Relaxed structures from a DFT study of Ge on Si's site at the Si core of the basal 90° Shockley partial in SiC (P63mc)

They can include metastable forms and reference structures, such as a clean host or a free molecule. Learned potentials proposed many of the starting structures, and made any amorphous part.

The defect in the dipole's cell (C448GeSi447), relaxed in r2SCAN:
896
Lattice="19.5527 -20.1928 -1.5565 17.7566 20.1928 1.5522 0 0 12.3107" pbc="T T T"
Si 8.974 -2.386 -0.185
C 8.889 -5.504 -0.063
C 17.582 -17.964 -0.014
Si 19.373 -17.342 -0.009
C 19.457 -15.449 -0.01
Si 15.942 -14.793 -0.011
Si 21.245 -14.824 -0.012
C 15.971 -12.903 -0.011
C 21.284 -12.921 -0.013
Si 14.206 -12.273 -0.012
Si 19.512 -12.288 -0.012
Si 24.853 -12.31 -0.02
C 14.204 -10.401 -0.013
C 19.52 -10.396 -0.012
C 24.865 -10.399 -0.014
Si 12.429 -9.79 -0.014
Si 17.742 -9.765 -0.011
Si 23.082 -9.758 -0.012
Si 28.433 -9.761 -0.016
C 12.411 -7.916 -0.019
C 17.719 -7.873 -0.011
C 23.072 -7.848 -0.01
C 28.442 -7.831 -0.009
Si 8.883 -7.353 -0.035
Si 14.17 -7.282 -0.012
Si 19.487 -7.242 -0.01
Si 24.853 -7.203 -0.009
Si 30.236 -7.207 -0.018
C 14.128 -5.405 -0.009
C 19.433 -5.352 -0.008
C 24.821 -5.295 -0.005
C 30.264 -5.292 -0.023
Si 10.644 -4.887 -0.019
Si 5.409 -4.813 -0.021
Si 15.872 -4.748 -0.007
Si 21.197 -4.708 -0.009
Si 32.085 -4.69 -0.013
Si 26.608 -4.631 0.021
C 10.652 -3.056 -0.009
C 5.492 -2.926 -0.019
C 15.771 -2.857 0
C 21.081 -2.812 -0.012
C 32.176 -2.784 -0.021
C 26.516 -2.711 0.037
Si 13.987 -2.254 0.003
Si 3.792 -2.238 0.01
Si 19.262 -2.198 -0.006
Si 24.625 -2.121 0.003
Si 30.393 -2.106 -0.034
C 13.783 -0.366 0.027
C 19.053 -0.313 -0.003
C 36.015 -0.303 -0.006
C 4.057 -0.346 0.071
Si 5.934 0.243 0.122
Si 11.99 0.229 0.07
Si 27.173 0.554 0.368
Si 9.406 0.204 1.201
C 8.072 -3.028 1.362
Si 25.08 0.53 1.404
C 8.968 2.095 1.412
C 20.234 -17.98 1.533
C 22.121 -15.466 1.529
C 16.808 -15.431 1.527
Si 23.921 -14.851 1.521
Si 18.586 -14.808 1.527
C 13.327 -12.88 1.528
C 18.624 -12.912 1.527
C 23.954 -12.939 1.521
Si 16.857 -12.28 1.527
Si 22.178 -12.296 1.525
C 11.549 -10.409 1.526
C 16.859 -10.397 1.527
C 22.19 -10.396 1.527
C 27.54 -10.409 1.522
Si 9.772 -9.807 1.524
Si 15.084 -9.776 1.527
Si 20.407 -9.763 1.528
Si 25.76 -9.755 1.524
C 9.764 -7.943 1.511
C 15.062 -7.893 1.526
C 20.388 -7.863 1.529
C 25.761 -7.832 1.529
Si 11.529 -7.325 1.526
Si 16.822 -7.257 1.529
Si 22.164 -7.228 1.529
Si 27.548 -7.184 1.534
C 6.257 -5.456 1.515
C 11.508 -5.464 1.529
C 16.77 -5.371 1.531
C 22.114 -5.333 1.531
C 27.555 -5.258 1.546
Si 8.029 -4.877 1.457
Si 13.24 -4.787 1.529
Si 18.524 -4.726 1.531
Si 23.887 -4.68 1.533
Si 29.395 -4.66 1.532
C 2.891 -2.871 1.541
C 13.166 -2.896 1.541
C 18.409 -2.833 1.534
C 23.768 -2.785 1.535
C 29.52 -2.771 1.531
Si 6.373 -2.358 1.526
Si 11.395 -2.311 1.526
Si 16.608 -2.217 1.541
Si 21.932 -2.177 1.532
Si 33.124 -2.173 1.527
C 21.69 -0.294 1.53
C 33.365 -0.279 1.501
Si 19.891 0.328 1.54
Si 35.166 0.337 1.524
Si 29.944 0.408 1.524
C 14.381 2.178 1.55
C 19.724 2.22 1.542
Si 5.183 2.797 1.544
Si 10.752 2.758 1.515
Si 16.153 2.821 1.545
Si 21.468 2.864 1.54
Si 31.864 2.899 1.544
C 5.25 4.697 1.535
C 10.688 4.66 1.53
C 16.067 4.712 1.542
C 21.396 4.749 1.545
C 31.924 4.784 1.543
Si 7.057 5.308 1.508
Si 12.469 5.316 1.539
Si 17.838 5.355 1.542
Si 28.426 5.46 1.549
C 7.078 7.23 1.526
C 12.444 7.227 1.54
C 17.798 7.25 1.543
C 23.118 7.282 1.547
C 28.426 7.324 1.543
Si 10.655 7.854 1.537
Si 16.013 7.87 1.543
Si 21.341 7.887 1.544
Si 26.65 7.917 1.548
C 10.658 9.773 1.541
C 16.007 9.764 1.543
C 21.329 9.765 1.542
C 26.643 9.777 1.538
Si 14.23 10.402 1.543
Si 19.558 10.396 1.543
Si 24.867 10.383 1.54
C 14.252 12.309 1.546
C 19.572 12.287 1.544
C 24.866 12.25 1.535
Si 16.041 12.929 1.546
Si 21.348 12.898 1.542
C 16.098 14.824 1.549
C 21.39 14.78 1.543
Si 17.894 15.45 1.549
Ge 27.652 -2.091 1.603
C 11.155 -0.421 1.592
C 1.347 -0.317 1.551
C 16.39 -0.331 1.558
Si 3.154 0.302 1.567
Si 14.569 0.285 1.582
C 3.355 2.194 1.551
C 30.09 2.298 1.558
C 24.912 2.384 1.552
Si 26.663 2.995 1.604
C 26.665 4.85 1.574
Si 23.146 5.403 1.551
C 18.008 17.346 1.555
Si 16.261 17.995 1.551
C 28.174 -0.173 1.738
C 6.746 -0.523 1.758
C 8.278 -0.527 2.471
Si 8.808 -2.358 2.905
Si 8.882 -7.34 3.045
C 8.878 -5.48 3.02
Si 10.617 -4.832 3.049
C 24.407 -0.24 3.002
C 30.827 -0.244 3.018
Si 22.551 0.359 3.049
Si 7.942 2.719 2.971
C 7.955 4.642 3.026
C 17.578 -17.963 3.066
Si 19.369 -17.341 3.069
C 19.454 -15.448 3.067
Si 15.951 -14.781 3.067
Si 21.242 -14.823 3.066
C 15.978 -12.896 3.067
C 21.282 -12.921 3.064
Si 14.209 -12.276 3.068
Si 19.511 -12.288 3.066
Si 24.855 -12.312 3.058
C 14.206 -10.403 3.067
C 19.519 -10.396 3.067
C 24.866 -10.4 3.063
Si 12.431 -9.794 3.064
Si 17.741 -9.767 3.067
Si 23.083 -9.758 3.065
Si 28.432 -9.76 3.063
C 12.417 -7.926 3.059
C 17.718 -7.874 3.068
C 23.073 -7.848 3.068
C 28.442 -7.83 3.073
Si 14.172 -7.283 3.063
Si 19.486 -7.243 3.068
Si 24.854 -7.204 3.068
Si 30.236 -7.208 3.076
C 14.131 -5.406 3.064
C 19.431 -5.353 3.07
C 24.824 -5.297 3.07
C 30.266 -5.293 3.086
Si 5.41 -4.818 3.065
Si 15.872 -4.746 3.07
Si 21.195 -4.71 3.07
Si 32.092 -4.697 3.075
Si 26.611 -4.632 3.084
C 5.497 -2.941 3.073
C 10.575 -2.937 3.056
C 15.768 -2.853 3.077
C 21.075 -2.817 3.071
C 32.195 -2.802 3.082
C 26.526 -2.713 3.128
Si 3.787 -2.248 3.08
Si 13.978 -2.248 3.085
Si 19.259 -2.2 3.074
Si 24.664 -2.125 3.052
Si 30.43 -2.11 3.074
C 13.698 -0.366 3.14
C 3.974 -0.35 3.11
C 19.043 -0.316 3.072
C 36.005 -0.301 3.075
Si 5.767 0.24 3.146
Si 0.507 0.321 3.093
Si 17.245 0.311 3.085
Si 32.57 0.363 3.054
C 6.07 2.131 3.067
C 11.662 2.12 3.086
C 17.069 2.204 3.082
C 22.354 2.246 3.081
C 32.714 2.258 3.077
Si 2.489 2.83 3.092
Si 13.453 2.783 3.089
Si 18.824 2.843 3.079
Si 24.071 2.929 3.101
Si 34.489 2.872 3.077
Si 29.281 3.005 3.095
C 13.377 4.681 3.08
C 18.74 4.73 3.081
C 24.03 4.8 3.101
C 29.302 4.856 3.083
Si 9.759 5.279 3.064
Si 15.157 5.335 3.082
Si 20.5 5.373 3.082
Si 25.782 5.447 3.108
Si 31.072 5.439 3.082
C 9.758 7.208 3.075
C 15.122 7.239 3.082
C 20.463 7.262 3.082
C 25.769 7.312 3.091
Si 7.978 7.863 3.069
Si 13.333 7.86 3.081
Si 18.683 7.878 3.082
Si 23.993 7.904 3.086
Si 29.31 7.92 3.082
C 13.332 9.767 3.083
C 18.672 9.765 3.082
C 23.983 9.77 3.08
Si 11.554 10.419 3.081
Si 16.899 10.399 3.082
Si 22.211 10.39 3.081
C 11.569 12.343 3.084
C 16.919 12.297 3.084
C 22.217 12.27 3.08
Si 18.7 12.918 3.084
Si 23.99 12.868 3.073
Si 13.367 12.951 3.084
C 18.755 14.808 3.086
C 13.414 14.852 3.085
Si 20.54 15.427 3.084
Si 15.225 15.467 3.087
C 15.334 17.366 3.088
Si 18.914 17.979 3.094
Si 11.82 0.22 3.187
C 27.529 2.389 3.154
Si 27.882 0.581 3.451
Si 8.34 0.214 4.293
C 8.058 -3.007 4.496
Si 29.975 0.544 4.475
C 8.796 2.082 4.502
C 20.233 -17.978 4.607
Si 22.039 -17.359 4.61
C 22.12 -15.464 4.603
C 16.806 -15.434 4.606
Si 18.585 -14.809 4.607
Si 23.92 -14.849 4.596
C 13.323 -12.888 4.607
C 18.623 -12.913 4.606
C 23.954 -12.938 4.597
Si 16.857 -12.281 4.607
Si 22.178 -12.296 4.602
C 11.549 -10.41 4.603
C 16.859 -10.397 4.607
C 22.19 -10.395 4.604
C 27.539 -10.41 4.599
Si 9.773 -9.808 4.599
Si 15.084 -9.774 4.605
Si 20.408 -9.762 4.605
Si 25.76 -9.755 4.603
C 9.765 -7.945 4.584
C 15.061 -7.891 4.604
C 20.39 -7.861 4.607
C 25.76 -7.832 4.608
Si 11.527 -7.322 4.589
Si 16.822 -7.256 4.606
Si 22.167 -7.225 4.607
Si 27.544 -7.181 4.614
C 6.258 -5.463 4.597
C 11.506 -5.458 4.582
C 16.769 -5.371 4.609
C 22.12 -5.327 4.609
C 27.534 -5.249 4.628
Si 8.021 -4.868 4.556
Si 13.247 -4.798 4.603
Si 18.523 -4.727 4.61
Si 23.897 -4.672 4.608
Si 29.338 -4.606 4.608
C 2.893 -2.866 4.621
C 13.18 -2.918 4.613
C 18.408 -2.834 4.613
C 23.795 -2.769 4.604
C 29.336 -2.63 4.601
Si 11.414 -2.364 4.626
Si 6.378 -2.299 4.608
Si 16.608 -2.217 4.617
Si 21.941 -2.174 4.605
Si 33.136 -2.174 4.611
C 1.363 -0.317 4.641
C 16.403 -0.331 4.623
C 21.69 -0.294 4.58
C 33.366 -0.281 4.608
Si 14.594 0.287 4.64
Si 19.889 0.327 4.602
Si 35.164 0.338 4.618
Si 25.118 0.387 4.599
C 3.369 2.188 4.634
C 14.397 2.18 4.623
C 19.719 2.22 4.617
C 24.959 2.285 4.633
C 30.145 2.395 4.623
Si 10.683 2.685 4.598
Si 5.203 2.782 4.627
Si 16.161 2.824 4.621
Si 21.461 2.864 4.617
Si 31.895 2.939 4.618
C 10.655 4.62 4.61
C 5.257 4.687 4.615
C 16.072 4.714 4.619
C 21.393 4.75 4.621
C 31.943 4.811 4.619
Si 7.064 5.295 4.587
Si 12.452 5.296 4.616
Si 17.84 5.356 4.62
Si 23.14 5.416 4.627
Si 28.426 5.45 4.632
C 7.08 7.222 4.604
C 12.436 7.216 4.617
C 17.799 7.251 4.62
C 23.114 7.29 4.624
C 28.426 7.317 4.624
Si 10.653 7.855 4.614
Si 16.014 7.87 4.62
Si 21.339 7.89 4.622
Si 26.651 7.915 4.627
C 10.658 9.773 4.618
C 16.007 9.765 4.621
C 21.327 9.767 4.62
C 26.643 9.775 4.616
Si 14.23 10.404 4.62
Si 19.557 10.396 4.621
Si 24.868 10.385 4.617
C 14.252 12.312 4.623
C 19.571 12.286 4.622
C 24.867 12.255 4.612
Si 16.041 12.93 4.623
Si 21.347 12.898 4.62
C 16.097 14.825 4.625
C 21.389 14.778 4.621
Si 17.894 15.451 4.626
C 18.007 17.349 4.632
Si 16.257 17.995 4.63
Si 27.372 -2.064 4.683
C 6.595 -0.403 4.687
Si 3.182 0.298 4.667
Si 26.668 2.978 4.678
C 26.662 4.838 4.651
C 11.024 -0.534 4.836
C 26.895 -0.23 4.797
C 9.482 -0.555 5.513
Si 8.974 -2.386 5.97
C 17.581 -17.965 6.142
Si 19.372 -17.342 6.146
C 19.456 -15.449 6.145
Si 15.94 -14.795 6.144
Si 21.244 -14.824 6.144
C 15.97 -12.904 6.144
C 21.284 -12.921 6.142
Si 14.206 -12.274 6.144
Si 19.512 -12.288 6.144
Si 24.853 -12.31 6.135
C 14.204 -10.401 6.143
C 19.52 -10.396 6.144
C 24.865 -10.399 6.141
Si 12.429 -9.79 6.142
Si 17.742 -9.765 6.144
Si 23.083 -9.756 6.143
Si 28.433 -9.762 6.139
C 12.411 -7.916 6.136
C 17.719 -7.873 6.145
C 23.074 -7.845 6.146
C 28.442 -7.833 6.147
Si 8.883 -7.353 6.12
Si 14.17 -7.282 6.143
Si 19.487 -7.241 6.146
Si 24.857 -7.199 6.146
Si 30.235 -7.206 6.138
C 8.889 -5.504 6.092
C 14.128 -5.406 6.146
C 19.433 -5.352 6.148
C 30.261 -5.288 6.134
Si 10.644 -4.887 6.136
Si 5.409 -4.813 6.134
Si 15.872 -4.748 6.149
Si 21.197 -4.707 6.147
Si 32.083 -4.689 6.143
C 10.652 -3.056 6.146
C 5.492 -2.926 6.136
C 21.079 -2.812 6.146
C 32.165 -2.783 6.138
Si 30.375 -2.107 6.125
C 24.232 -0.261 6.103
C 30.645 -0.215 6.08
Si 22.488 0.35 6.129
Si 32.5 0.372 6.125
C 11.689 2.121 6.141
Si 7.953 2.723 6.09
C 7.958 4.645 6.125
Si 9.759 5.283 6.144
Si 7.978 7.863 6.146
C 24.827 -5.286 6.152
Si 26.617 -4.619 6.187
C 15.771 -2.857 6.156
Si 13.987 -2.254 6.158
Si 3.792 -2.238 6.166
Si 19.261 -2.198 6.15
Si 24.636 -2.117 6.168
C 13.783 -0.366 6.182
C 4.057 -0.346 6.226
C 19.053 -0.313 6.153
C 36.015 -0.303 6.15
Si 11.99 0.229 6.226
Si 0.503 0.323 6.168
Si 17.239 0.311 6.166
C 6.1 2.14 6.183
C 17.067 2.204 6.162
C 22.345 2.245 6.152
C 32.701 2.257 6.156
C 27.515 2.356 6.228
Si 13.465 2.795 6.153
Si 18.824 2.84 6.159
Si 24.065 2.934 6.155
Si 29.27 2.949 6.176
Si 34.484 2.868 6.158
C 13.382 4.688 6.155
C 18.74 4.728 6.159
C 24.027 4.803 6.159
C 29.294 4.822 6.169
Si 15.16 5.338 6.156
Si 20.5 5.372 6.161
Si 25.781 5.445 6.182
Si 31.064 5.426 6.16
C 9.759 7.211 6.152
C 15.124 7.24 6.158
C 20.463 7.261 6.161
C 25.769 7.311 6.168
Si 13.334 7.859 6.155
Si 18.683 7.878 6.16
Si 23.993 7.903 6.163
Si 29.31 7.921 6.16
C 13.334 9.765 6.158
C 18.672 9.765 6.16
C 23.983 9.77 6.157
Si 11.556 10.414 6.159
Si 16.899 10.399 6.16
Si 22.211 10.39 6.158
C 11.575 12.331 6.163
C 16.919 12.298 6.162
C 22.217 12.269 6.158
Si 13.37 12.948 6.164
Si 18.7 12.918 6.161
Si 23.991 12.865 6.153
C 13.42 14.847 6.168
C 18.755 14.809 6.164
Si 20.541 15.43 6.163
Si 15.228 15.466 6.166
C 15.341 17.364 6.171
Si 18.916 17.98 6.175
C 26.561 -2.683 6.253
Si 5.934 0.243 6.277
Si 27.17 0.539 6.526
Si 9.406 0.204 7.356
C 8.072 -3.028 7.518
Si 8.03 -4.877 7.612
Si 25.078 0.534 7.559
C 8.968 2.095 7.568
C 20.234 -17.98 7.688
C 22.121 -15.466 7.684
C 16.807 -15.432 7.682
Si 23.921 -14.851 7.677
Si 18.585 -14.808 7.682
C 13.326 -12.882 7.683
C 18.623 -12.912 7.682
C 23.954 -12.939 7.676
Si 16.857 -12.281 7.682
Si 22.179 -12.296 7.68
C 11.549 -10.41 7.682
C 16.859 -10.398 7.682
C 22.19 -10.395 7.682
C 27.539 -10.409 7.677
Si 9.772 -9.807 7.679
Si 15.084 -9.776 7.682
Si 20.408 -9.762 7.683
Si 25.76 -9.755 7.68
C 9.764 -7.943 7.667
C 15.061 -7.893 7.681
C 20.389 -7.862 7.684
C 25.761 -7.832 7.684
Si 11.529 -7.325 7.681
Si 16.822 -7.257 7.684
Si 22.165 -7.226 7.684
Si 27.549 -7.189 7.689
C 6.257 -5.456 7.671
C 11.508 -5.464 7.684
C 16.77 -5.371 7.687
C 22.116 -5.331 7.686
C 27.556 -5.269 7.701
Si 13.24 -4.787 7.684
Si 18.523 -4.726 7.687
Si 23.889 -4.676 7.688
Si 29.385 -4.656 7.687
C 2.892 -2.871 7.696
C 13.166 -2.896 7.697
C 18.408 -2.833 7.689
C 23.77 -2.782 7.691
C 29.455 -2.758 7.688
Si 6.374 -2.358 7.681
Si 11.395 -2.311 7.681
Si 16.607 -2.217 7.696
Si 21.933 -2.176 7.688
Si 33.119 -2.173 7.682
C 11.155 -0.421 7.747
C 1.348 -0.317 7.706
C 16.39 -0.331 7.713
C 21.69 -0.293 7.685
C 33.364 -0.28 7.656
Si 3.155 0.302 7.723
Si 14.569 0.285 7.738
Si 19.891 0.328 7.695
Si 35.165 0.337 7.68
Si 29.928 0.395 7.68
C 3.355 2.194 7.706
C 14.381 2.178 7.705
C 19.724 2.22 7.697
C 30.084 2.289 7.714
C 24.911 2.386 7.707
Si 5.183 2.797 7.699
Si 10.752 2.757 7.67
Si 16.153 2.822 7.701
Si 21.468 2.864 7.695
Si 31.86 2.895 7.699
C 5.25 4.697 7.69
C 10.688 4.66 7.686
C 16.067 4.712 7.697
C 21.395 4.749 7.7
C 26.665 4.848 7.729
C 31.922 4.78 7.699
Si 7.057 5.308 7.663
Si 12.47 5.316 7.694
Si 17.838 5.355 7.698
Si 23.146 5.403 7.707
Si 28.426 5.459 7.704
C 7.078 7.23 7.681
C 12.444 7.227 7.695
C 17.798 7.25 7.698
C 23.118 7.282 7.703
C 28.426 7.323 7.698
Si 10.655 7.854 7.693
Si 16.013 7.87 7.698
Si 21.341 7.887 7.7
Si 26.65 7.917 7.704
C 10.658 9.772 7.697
C 16.007 9.764 7.699
C 21.329 9.765 7.698
C 26.643 9.777 7.694
Si 14.23 10.402 7.699
Si 19.558 10.396 7.698
Si 24.867 10.383 7.695
C 14.252 12.308 7.702
C 19.572 12.286 7.699
C 24.866 12.25 7.69
Si 16.041 12.929 7.702
Si 21.348 12.898 7.697
C 16.098 14.824 7.704
C 21.39 14.78 7.698
Si 17.894 15.449 7.705
C 18.008 17.346 7.711
Si 16.261 17.994 7.708
Si 27.66 -2.092 7.762
Si 26.663 2.992 7.758
C 6.746 -0.523 7.913
C 28.157 -0.238 7.893
C 8.278 -0.527 8.627
Si 8.808 -2.358 9.061
Si 7.942 2.719 9.127
C 17.578 -17.964 9.221
Si 19.369 -17.341 9.224
C 19.454 -15.448 9.222
Si 15.951 -14.781 9.222
Si 21.242 -14.823 9.221
C 15.977 -12.897 9.222
C 21.282 -12.921 9.219
Si 14.209 -12.276 9.223
Si 19.511 -12.288 9.221
Si 24.855 -12.312 9.213
C 14.206 -10.404 9.222
C 19.519 -10.396 9.222
C 24.866 -10.4 9.218
Si 12.431 -9.794 9.22
Si 17.741 -9.767 9.222
Si 23.084 -9.757 9.221
Si 28.433 -9.761 9.219
C 12.417 -7.926 9.215
C 17.718 -7.874 9.223
C 23.075 -7.846 9.223
C 28.442 -7.832 9.228
Si 8.882 -7.34 9.201
Si 14.172 -7.283 9.218
Si 19.486 -7.242 9.223
Si 24.857 -7.201 9.223
Si 30.235 -7.206 9.23
C 8.878 -5.48 9.175
C 14.131 -5.406 9.219
C 19.431 -5.353 9.225
C 24.829 -5.29 9.224
C 30.263 -5.289 9.239
Si 5.41 -4.818 9.22
Si 10.617 -4.832 9.204
Si 15.872 -4.746 9.226
Si 21.195 -4.709 9.224
Si 32.089 -4.697 9.229
Si 26.62 -4.622 9.229
C 5.498 -2.941 9.228
C 10.575 -2.937 9.211
C 15.768 -2.853 9.233
C 21.073 -2.817 9.224
C 32.185 -2.802 9.234
C 26.569 -2.688 9.226
Si 3.787 -2.248 9.236
Si 13.978 -2.248 9.24
Si 19.258 -2.2 9.228
Si 24.677 -2.121 9.198
Si 30.413 -2.111 9.225
C 19.043 -0.315 9.228
C 36.005 -0.302 9.23
C 24.409 -0.238 9.156
C 30.822 -0.248 9.17
Si 0.507 0.321 9.248
Si 17.245 0.311 9.241
Si 22.552 0.359 9.204
Si 32.566 0.361 9.207
C 6.07 2.131 9.222
C 11.662 2.12 9.241
C 17.069 2.204 9.237
C 22.354 2.246 9.237
C 32.712 2.256 9.232
Si 2.489 2.83 9.248
Si 13.453 2.783 9.245
Si 18.824 2.843 9.234
Si 34.487 2.871 9.232
Si 29.278 3 9.249
C 7.955 4.642 9.181
C 13.377 4.681 9.235
C 18.74 4.73 9.236
C 29.3 4.852 9.238
Si 9.759 5.279 9.22
Si 15.157 5.335 9.237
Si 20.5 5.373 9.238
Si 31.071 5.437 9.237
C 9.758 7.208 9.23
C 15.122 7.239 9.237
C 20.463 7.262 9.238
C 25.769 7.312 9.246
Si 7.978 7.863 9.224
Si 13.333 7.86 9.237
Si 18.683 7.878 9.237
Si 23.993 7.904 9.241
Si 29.31 7.92 9.238
C 13.332 9.767 9.238
C 18.672 9.765 9.237
C 23.983 9.77 9.235
Si 11.553 10.419 9.236
Si 16.899 10.399 9.238
Si 22.211 10.39 9.236
C 11.569 12.343 9.24
C 16.92 12.297 9.239
C 22.217 12.27 9.235
Si 18.701 12.918 9.239
Si 23.99 12.868 9.229
Si 13.367 12.951 9.239
C 18.755 14.807 9.242
C 13.413 14.851 9.24
Si 20.541 15.427 9.24
Si 15.224 15.467 9.242
C 15.331 17.366 9.244
Si 18.915 17.979 9.25
C 13.698 -0.366 9.295
C 3.975 -0.35 9.265
Si 5.767 0.24 9.301
Si 11.82 0.22 9.342
C 27.527 2.378 9.305
Si 24.07 2.929 9.257
C 24.03 4.801 9.256
Si 25.782 5.447 9.262
Si 27.878 0.566 9.6
Si 8.34 0.214 10.448
Si 29.973 0.542 10.629
C 9.765 -7.945 10.739
Si 11.527 -7.323 10.745
C 11.506 -5.458 10.737
Si 8.021 -4.868 10.711
C 8.058 -3.007 10.651
C 23.796 -2.769 10.748
C 21.69 -0.294 10.735
C 8.796 2.082 10.658
Si 7.064 5.294 10.743
C 20.233 -17.978 10.762
Si 22.039 -17.359 10.766
C 22.12 -15.464 10.758
C 16.806 -15.433 10.761
Si 18.585 -14.809 10.762
Si 23.92 -14.849 10.752
C 13.323 -12.888 10.762
C 18.623 -12.913 10.761
C 23.954 -12.938 10.752
Si 16.857 -12.28 10.762
Si 22.178 -12.296 10.757
C 11.549 -10.409 10.759
C 16.859 -10.397 10.762
C 22.19 -10.395 10.759
C 27.539 -10.41 10.755
Si 9.773 -9.808 10.754
Si 15.084 -9.774 10.76
Si 20.408 -9.762 10.76
Si 25.76 -9.755 10.758
C 15.061 -7.89 10.759
C 20.39 -7.861 10.762
C 25.759 -7.832 10.762
Si 16.822 -7.256 10.761
Si 22.167 -7.225 10.762
Si 27.544 -7.181 10.766
C 6.258 -5.463 10.752
C 16.769 -5.371 10.764
C 22.12 -5.328 10.763
C 27.534 -5.25 10.777
Si 13.247 -4.798 10.759
Si 18.523 -4.727 10.765
Si 23.897 -4.672 10.76
Si 29.338 -4.606 10.765
C 2.893 -2.866 10.776
C 13.181 -2.918 10.768
C 18.408 -2.834 10.768
C 29.336 -2.631 10.763
Si 11.414 -2.364 10.781
Si 6.378 -2.299 10.764
Si 16.608 -2.217 10.772
Si 21.942 -2.174 10.755
Si 33.136 -2.174 10.762
Si 27.372 -2.065 10.817
C 6.595 -0.403 10.843
C 1.363 -0.317 10.796
C 16.403 -0.331 10.779
C 33.366 -0.281 10.761
Si 3.182 0.298 10.822
Si 14.594 0.287 10.795
Si 19.889 0.327 10.757
Si 35.164 0.338 10.772
Si 25.119 0.386 10.755
C 3.369 2.188 10.79
C 14.397 2.18 10.778
C 19.719 2.22 10.772
C 24.958 2.285 10.788
C 30.143 2.393 10.777
Si 10.683 2.685 10.754
Si 5.203 2.782 10.783
Si 16.161 2.824 10.776
Si 21.462 2.864 10.773
Si 31.894 2.938 10.773
Si 26.668 2.978 10.83
C 10.655 4.62 10.765
C 5.257 4.687 10.77
C 16.072 4.714 10.775
C 21.393 4.75 10.776
C 26.662 4.837 10.803
C 31.942 4.81 10.774
Si 12.452 5.296 10.771
Si 17.84 5.356 10.775
Si 23.14 5.416 10.783
Si 28.426 5.449 10.787
C 7.08 7.222 10.759
C 12.436 7.216 10.773
C 17.799 7.251 10.776
C 23.114 7.29 10.78
C 28.426 7.317 10.779
Si 10.653 7.854 10.769
Si 16.014 7.87 10.775
Si 21.339 7.89 10.777
Si 26.651 7.915 10.782
C 10.658 9.772 10.773
C 16.007 9.765 10.776
C 21.327 9.767 10.775
C 26.643 9.775 10.771
Si 14.23 10.404 10.776
Si 19.557 10.396 10.776
Si 24.868 10.385 10.772
C 14.252 12.311 10.777
C 19.571 12.286 10.777
C 24.867 12.255 10.767
Si 16.042 12.93 10.778
Si 21.347 12.897 10.775
C 16.097 14.825 10.78
C 21.389 14.778 10.777
Si 17.894 15.451 10.781
C 18.007 17.349 10.787
Si 16.257 17.995 10.784
C 11.024 -0.534 10.991
C 26.896 -0.231 10.956
C 9.483 -0.555 11.668
C 30.651 -0.213 12.234
Si 7.953 2.723 12.245
C 24.231 -0.263 12.258
Si 0.502 0.323 12.322
Si 17.239 0.311 12.321
Si 22.487 0.349 12.284
Si 32.503 0.373 12.279
C 6.1 2.14 12.339
C 11.689 2.121 12.297
C 17.067 2.203 12.318
C 22.345 2.245 12.307
C 32.702 2.259 12.311
Si 13.465 2.795 12.308
Si 18.824 2.84 12.314
Si 24.066 2.933 12.311
Si 34.485 2.869 12.313
Si 29.27 2.952 12.331
C 7.958 4.645 12.28
C 13.382 4.688 12.311
C 18.74 4.728 12.315
C 24.028 4.802 12.315
C 29.294 4.824 12.324
Si 9.759 5.283 12.299
Si 15.16 5.338 12.312
Si 20.5 5.372 12.316
Si 25.782 5.444 12.336
Si 31.065 5.427 12.315
C 9.759 7.211 12.307
C 15.124 7.24 12.313
C 20.463 7.261 12.316
C 25.769 7.311 12.323
Si 7.978 7.863 12.301
Si 13.334 7.859 12.311
Si 18.683 7.878 12.315
Si 23.993 7.903 12.318
Si 29.31 7.921 12.315
C 13.334 9.765 12.313
C 18.672 9.765 12.315
C 23.983 9.77 12.313
Si 11.556 10.414 12.313
Si 16.899 10.399 12.315
Si 22.211 10.39 12.314
C 11.575 12.331 12.317
C 16.919 12.298 12.317
C 22.217 12.269 12.313
Si 13.37 12.948 12.318
Si 18.7 12.918 12.317
Si 23.991 12.865 12.308
C 13.42 14.847 12.321
C 18.755 14.809 12.319
Si 20.541 15.43 12.318
Si 15.228 15.466 12.32
C 15.341 17.364 12.323
Si 18.916 17.98 12.33
C 27.514 2.366 12.38
